Formula & Symmetry & Method & Result \\
\hline
Sr3Sc2IrO9 & P-3m1 & r2SCAN + SOC & orbital moments (spins along [0.35 0.70 1], Ir) -0.027 μB; orbital moments (spins along [0.50 1 −0.35], Ir) -0.022 μB \\
Mn$_2$Pd$_7$Cu$_2$ & Imm2 & r2SCAN + SOC & orbital moments (spins along b, Mn) 0.018 μB; orbital moments (spins along a, Mn) 0.020 μB \\
Fe$_5$Rh$_2$Pt$_5$ & C2/m & r2SCAN + SOC & orbital moments (spins along [0.98 0 1], Rh) 0.036 μB; orbital moments (spins along [1 0 −3], Rh) 0.035 μB \\
CrTi$_4$Se$_8$ & R-3m & r2SCAN + SOC & orbital moments (spins along c, Cr) -0.014 μB; orbital moments (spins along a, Cr) -0.002 μB \\
NaFeIn$_2$F$_6$ & Fm-3m & r2SCAN + SOC & orbital moments (spins along c, Fe) 0.013 μB; orbital moments (spins along a, Fe) 0.013 μB \\
CoPt6Zn & P4/mmm & r2SCAN + SOC & orbital moments (spins along c, Co) 0.033 μB; orbital moments (spins along a, Co) 0.047 μB \\
Lu$_6$FeSb$_2$ & P-62m & r2SCAN + SOC & orbital moments (spins along c, Fe) 0.035 μB \\
orthorhombic MnFeP & Pnma & r2SCAN + SOC & orbital moments (spins along c, Mn) 0.015 μB; orbital moments (spins along a, Mn) 0.020 μB; orbital moments (spins along a, Fe) 0.018 μB \\
FeCo$_6$Ni & Amm2 & r2SCAN + SOC & orbital moments (spins along c, Fe) 0.062 μB; orbital moments (spins along a, Fe) 0.060 μB \\
V$_2$Ir$_3$Pt$_3$ & P-6m2 & r2SCAN + SOC & orbital moments (spins along c, Ir) 0.019 μB; orbital moments (spins along a, Ir) 0.016 μB \\
LaMn$_2$PN & Cmcm & r2SCAN + SOC & orbital moments (spins along b, Mn) 0.012 μB; orbital moments (spins along a, Mn) 0.009 μB \\
BaAg$_2$CrSe$_4$ & I222 & r2SCAN + SOC & orbital moments (spins along b, Se) 0.004 μB \\
NaPbCrCl$_6$ & P-31c & r2SCAN + SOC & orbital moments (spins along c, Cr) -0.019 μB; orbital moments (spins along [1 −1 0], Cr) -0.019 μB \\
VCrRhIr & Pmmm & r2SCAN + SOC & orbital moments (spins along c, Cr) 0.027 μB \\
FeAuZn$_6$ & P4/mmm & r2SCAN + SOC & orbital moments (spins along c, Fe) 0.050 μB; orbital moments (spins along a, Fe) 0.056 μB \\
CoCrSe3 & Cmc21 & r2SCAN + SOC & orbital moments (spins along c, Cr) -0.003 μB; orbital moments (spins along a, Cr) -0.010 μB \\
Fe$_2$CoCuN & P4/mmm & r2SCAN + SOC & orbital moments (spins along c, Cu) 0.011 μB; orbital moments (spins along a, Fe) 0.066 μB \\
CrMn2As4 & C2/m & r2SCAN + SOC & orbital moments (spins along [0.51 0 1], Cr) -0.014 μB; orbital moments (spins along [0.51 0 1], Mn) 0.018 μB; orbital moments (spins along b, Cr) -0.015 μB; orbital moments (spins along b, Mn) 0.019 μB \\
Ba$_2$MnV$_2$O$_8$(OH) & P2$_1$/m & r2SCAN + SOC & orbital moments (spins along [1 0 0.24], Mn) -0.016 μB; orbital moments (spins along b, Mn) -0.011 μB \\
MnHf$_3$Se$_8$ & R-3m & r2SCAN + SOC & orbital moments (spins along c, Mn) 0.031 μB \\
Fe$_5$As & C2/m & r2SCAN + SOC & orbital moments (spins along [−0.21 0 1], As) 0.003 μB; orbital moments (spins along b, As) 0.002 μB \\
Fe$_2$Pd$_8$Sn & C2/m & r2SCAN + SOC & orbital moments (spins along b, Fe) 0.055 μB; orbital moments (spins along [0.09 0 1], Fe) 0.059 μB \\
CoNi3As2 & Ibam & r2SCAN + SOC & orbital moments (spins along a, Co) 0.015 μB; orbital moments (spins along b, Co) 0.014 μB \\
CaMn$_2$O$_4$ & Pbcm & r2SCAN + SOC & orbital moments (spins along a, Mn) -0.011 μB \\
CrNi$_{12}$Si$_3$ & P4/mmm & r2SCAN + SOC & orbital moments (spins along c, Cr) -0.007 μB; orbital moments (spins along a, Cr) 0.001 μB \\
Y$_2$Mg$_2$Co & C2/c & r2SCAN + SOC & orbital moments (spins along b, Y) -0.002 μB; orbital moments (spins along b, Co) 0.065 μB; orbital moments (spins along [0.38 0 1], Y) -0.004 μB; orbital moments (spins along [0.38 0 1], Co) 0.059 μB \\
Sc$_3$TaFe$_8$ & P3m1 & r2SCAN + SOC & orbital moments (spins along c, Ta) -0.017 μB; orbital moments (spins along a, Ta) -0.032 μB \\
Zr$_2$FePt$_3$Si$_4$ & P-4m2 & r2SCAN + SOC & orbital moments (spins along a, Fe) 0.041 μB \\
Hf$_2$CoB$_2$ & Cmmm & r2SCAN + SOC & orbital moments (spins along a, Hf) -0.006 μB; orbital moments (spins along b, Hf) 0.004 μB \\
K6MnSe4 & P63mc & r2SCAN + SOC & orbital moments (spins along c, Mn) 0.014 μB; orbital moments (spins along a, Mn) 0.013 μB \\
V$_2$FeCo & P4/mmm & r2SCAN + SOC & orbital moments (spins along c, Fe) 0.033 μB; orbital moments (spins along a, Fe) 0.034 μB \\
Bi$_2$ZnCrO$_6$ & Cm & r2SCAN + SOC & orbital moments (spins along b, Cr) -0.007 μB; orbital moments (spins along [0.66 0 1], Cr) -0.040 μB \\